First-principles data

We ran DFT-HSE06 on monoclinic Hf₂ThO₆ (C2/c) and found that its static dielectric constant κ is 16.8.